Compound  Space group  Case  Theory  Remark  Result
HfSiO4  #141  pair made of fluorine on the oxygen site and a hydrogen interstitial, ground-state structure at each charge state q  r²SCAN  the pair may not be bound; not checked against measurements  transition level ε(0/+2) measured from the VBM 3.05 eV; pressure coefficient of the energy separation from the VBM up to the (+2/0) level -4 meV/GPa; ∂(E_CBM − ε(+2/0))/∂P 28 meV/GPa
monoclinic HfO2  P21/c  F on O's site next to a vacancy of O, on the O site with 4 Hf neighbours at a mean 2.20 Å and the O site with 3 Hf neighbours at a mean 2.08 Å, net spin 0 μB at charge +1 and 1 μB at charge 0  HSE  -  transition level ε(0/+1) measured from the VBM 5.01 eV; transition level ε(0/+1) measured down from the CBM 0.71 eV
Zr on W's site beside an adatom of H in free-standing monolayer 2H-WS2  -  -  r²SCAN+rVV10  the same atoms are lower as another defect; such values missed their lab check  transition level ε(-1/0) measured from the VBM 0.70 eV; transition level ε(-1/0) measured down from the CBM 1.27 eV; ε(0/-1) − E_vac -5.25 eV
zinc blende CdS  #216  tungsten on the cadmium site  r²SCAN with HSE06 band edges  spin-orbit coupling matters here, and is left out; less sure for a partly filled d or f shell; a charge may not be stable; an unsure finite-size correction  transition level ε(+3/+4) measured from the VBM 0.11 eV; transition level ε(+3/+4) measured down from the CBM 2.00 eV
Ta_Hf in free-standing monolayer 1T-HfS2  -  -  rev-vdW-DF2  such values missed their lab check  transition level ε(0/+1) measured from the VBM 0.86 eV; transition level ε(0/+1) measured down from the CBM 0.37 eV; ε(+1/0) − E_vac -5.66 eV; transition level ε(-1/0) measured from the VBM 1.29 eV; transition level ε(-1/0) measured down from the CBM -0.07 eV; ε(0/-1) − E_vac -5.23 eV
trigonal LiNbO3  -  chlorine interstitial  HSE  a lower state may be missing; the guest may have taken a host atom's site; the host's gap is unsure; this method missed its lab check  transition level ε(+1/+3) measured from the VBM 2.03 eV; transition level ε(+1/+3) measured down from the CBM 3.20 eV; transition level ε(-1/+1) measured from the VBM 2.90 eV; transition level ε(-1/+1) measured down from the CBM 2.33 eV
rutile GeO2  -  gallium on the germanium site, ground-state structure at each charge state q  HSEsol  not checked against measurements  transition level ε(-1/0) measured from the VBM 0.15 eV; pressure coefficient of the energy separation from the VBM up to the (0/-1) level -4 meV/GPa; ∂(E_CBM − ε(0/-1))/∂P 56 meV/GPa
cubic Sc2O3  #206  chromium interstitial  r²SCAN with HSE06 band edges  a lower state may be missing; less sure for a partly filled d or f shell; an unsure finite-size correction; the carriers may be the host's own; a charge may not be stable; the host's gap may be too narrow  transition level ε(+3/+4) measured from the VBM 0.42 eV; transition level ε(+3/+4) measured down from the CBM 5.27 eV
InGaZnO4  #10  pair made of fluorine on the oxygen site and lithium on the zinc site, cation-ordered structure, lowest-energy configuration for each charge state  HSEsol  not checked against measurements  transition level ε(0/+1) measured from the VBM 0.09 eV; pressure coefficient of the energy separation from the VBM up to the (+1/0) level -19 meV/GPa; ∂(E_CBM − ε(+1/0))/∂P 42 meV/GPa
B-Ta2O5  C2/c  Ce on Ta's site  r²SCAN with HSE06 band edges  less sure for a partly filled d or f shell; the host's gap is unsure; not checked against measurements  transition level ε(-1/+1) measured from the VBM 0.90 eV; transition level ε(-1/+1) measured down from the CBM 3.84 eV; transition level ε(-2/-1) measured from the VBM 3.85 eV; transition level ε(-2/-1) measured down from the CBM 0.89 eV
N on O's site in amorphous In-Ga-Zn oxide (In:Ga:Zn = 2:3:1)  -  at an O site originally bonded to Ga at 1.87 Å, Ga at 2.04 Å, In at 2.26 Å, In at 2.41 Å  r²SCAN  a learned potential made the glass; not checked against measurements, and a related check on crystals missed; one site in one model; may include the glass's own relaxation  transition level ε(-1/+1) measured from the VBM 0.50 eV
alpha-SnO  P4/nmm  interstitial Mo  r²SCAN+rVV10 with HSE06 band edges  an unsure finite-size correction; a lower state may be missing; less sure for a partly filled d or f shell; this method missed its lab check  transition level ε(0/+1) measured from the VBM 0.23 eV; transition level ε(0/+1) measured down from the CBM 0.04 eV
F_Se + V_Se pair on opposite faces of a free-standing 2H-WSe2 monolayer  -  -  r²SCAN+rVV10 with spin–orbit coupling  such values missed their lab check  transition level ε(0/+1) measured from the VBM 0.36 eV; transition level ε(0/+1) measured down from the CBM 1.05 eV; ε(+1/0) − E_vac -4.73 eV; transition level ε(-1/0) measured from the VBM 1.27 eV; transition level ε(-1/0) measured down from the CBM 0.14 eV; ε(0/-1) − E_vac -3.82 eV
substitutional N at the O site in a-InGaZnO with In:Ga:Zn = 5:1:6  -  at an O site with original bond lengths of 1.90 and 1.93 Å (Zn–O) and 2.09 Å (In–O)  r²SCAN  a learned potential made the glass; not checked against measurements, and a related check on crystals missed; one site in one model  transition level ε(-1/+1) measured from the VBM 0.62 eV
Mo atom dissolved interstitially in amorphous Si4O5N2  -  ground-state site in each structural model, averaged over models  r²SCAN+rVV10 on r²SCAN geometries  not checked against measurements; a learned potential made the glass; inside a band  transition level ε(+2/+3) measured from the VBM -0.10 eV
GeAsSe  #52  chlorine on the selenium site  G₀W₀@r²SCAN + r²SCAN+rVV10 relaxation energies  a charge may not be stable; not converged with the cell's size; not checked against measurements  transition level ε(0/+1) measured from the VBM 1.60 eV; transition level ε(-1/0) measured from the VBM 1.65 eV